Task: estimate the HSE06 result for InGa3S4 [P3m1, #156].
Answer: calculated largest eigenvalue gap in the neighborhood of the Fermi level 2.105 eV and calculated energy gap between occupied and unoccupied states 2.105 eV

Task: estimate the PBE result for the (001) surface of Ni2GeSi [P21] (9.4 Å film).
Answer: ⟨dNN⟩ 2.312 Å, separation of the film's two opposite outermost atomic planes 8.663 Å and min. internuclear distance 2.211 Å